When triclinic sodium scandium niobium oxide (Na26ScNb7O32) [#1] is calculated with r2SCAN, the deintercalation potential of the least strongly bound Na atom is 1.33 V, the negative of the relaxation volume of the lowest-energy Na vacancy is 13.6 Å^3, the binding energy of the most weakly bound Na atom is 1.33 eV and the potential at which sodium deinsertion begins is 1.33 V.